uncovered NiAl(110) compared with amorphous SiO₂ having an OH density of 4.1 nm⁻², initial uptake of (cyclopentadienyl)tris(dimethylamido)hafnium with no inhibitor, precursor at 10 Pa
functional: transition-state theory on r²SCAN+rVV10 (no better than guessing on published processes)
remark: this method missed its lab check on sticking probabilities; first steps on ideal surfaces, not a film's selectivity; one patch of a glass that a learned potential made; the limits are for a further step that takes 1 s or no time; the slab has a lower form; this approach missed its lab check on selectivity; uptake on NiAl(110) may be too high
lower limit of log10 of the uptake rate on NiAl(110) over that on SiO₂ at 150 °C: -5.0
lower limit of log10 of the uptake rate on NiAl(110) over that on SiO₂ at 250 °C: -5.6
lower limit of log10 of the uptake rate on NiAl(110) over that on SiO₂ at 350 °C: -5.9
log10 of the NiAl(110)/SiO₂ uptake rate ratio, upper limit, at 150 °C: -0.9
log10 of the NiAl(110)/SiO₂ uptake rate ratio, upper limit, at 250 °C: -2.6
log10 of the NiAl(110)/SiO₂ uptake rate ratio, upper limit, at 350 °C: -3.7